According to LAK, Mg6GaAl in P4/mmm, #123 has a density of states within about 0.2 eV of the Fermi level of 0.362 states/eV per atom.

At the DFT-PBEsol level, Ca2IrNi3P4 in P-4m2, #115 shows a density of states within about 0.2 eV of the Fermi level of 0.564 states/eV per atom.

According to DFT-HSE06, YNi2Pb in P6_3/mmc, #194 has a density of states within about 0.2 eV of the Fermi level of 0.416 states/eV per atom.

According to r2SCAN+rVV10, Mn2B in I4/mcm, #140 (under biaxial strain of +3% in the (001) plane, other dimensions fixed) has a density of states within about 0.2 eV of the Fermi level of 0.840 states/eV per atom.